Crystal; Symmetry; Functional; Result
La2Au3ZnSn4; P-4m2; r²SCAN; "5d orbital population per La atom (occupied states) 2.1; mean energy of the filled lanthanum 5d states measured from the Fermi level -2.46 eV; 4f orbital population per La atom (occupied states) 0.2; mean energy of the filled lanthanum 4f states measured from the Fermi level -1.56 eV; 5d orbital population per Au atom (occupied states) 9.6; mean energy of the filled gold 5d states measured from the Fermi level -5.32 eV"
NpAcN2I; P21/m; r²SCAN+rVV10; "5f orbital population per Np atom (occupied states) 3.9; centroid of the occupied Np 5f PDOS (E_VBM = 0) -1.08 eV; 2p orbital population per N atom (occupied states) 3.7; centroid of the occupied N 2p PDOS (E_VBM = 0) -2.90 eV; 5p orbital population per I atom (occupied states) 5.2; centroid of the occupied I 5p PDOS (E_VBM = 0) -4.39 eV"
C16H11OCl; P1; r²SCAN+rVV10; "3p orbital population per Cl atom (occupied states) 5.1; centroid of the occupied Cl 3p PDOS (E_VBM = 0) -3.55 eV"
CoPdGe4; R-3m; r²SCAN; "3d orbital population per Co atom (occupied states) 8.0; mean energy of the filled cobalt 3d states measured from the Fermi level -1.96 eV; 4d orbital population per Pd atom (occupied states) 9.2; mean energy of the filled palladium 4d states measured from the Fermi level -4.08 eV; 4s orbital population per Ge atom (occupied states) 1.5; mean energy of the filled germanium 4s states measured from the Fermi level -8.79 eV"
Ca2RhAg3; R-3m; r²SCAN; "4d orbital population per Rh atom (occupied states) 8.9; mean energy of the filled rhodium 4d states measured from the Fermi level -1.56 eV; 4d orbital population per Ag atom (occupied states) 9.9; mean energy of the filled silver 4d states measured from the Fermi level -5.08 eV"
AlLaGeO5; C2/c; r²SCAN; "4s orbital population per Ge atom (occupied states) 0.5; centroid of the occupied Ge 4s PDOS (E_VBM = 0) -7.47 eV; 4p orbital population per Ge atom (occupied states) 1.0; centroid of the occupied Ge 4p PDOS (E_VBM = 0) -4.44 eV; 2p orbital population per O atom (occupied states) 5.0; centroid of the occupied O 2p PDOS (E_VBM = 0) -2.54 eV"
PdTlLiO4; Imma; r²SCAN; "6s orbital population per Tl atom (occupied states) 0.8; centroid of the occupied Tl 6s PDOS (E_VBM = 0) -5.24 eV; 6p orbital population per Tl atom (occupied states) 0.7; centroid of the occupied Tl 6p PDOS (E_VBM = 0) -3.47 eV; 4d orbital population per Pd atom (occupied states) 7.9; centroid of the occupied Pd 4d PDOS (E_VBM = 0) -3.86 eV"
Tl4V3F10; I4/mmm; r²SCAN+U; "2p orbital population per F atom (occupied states) 5.6; centroid of the occupied F 2p PDOS (E_VBM = 0) -6.01 eV"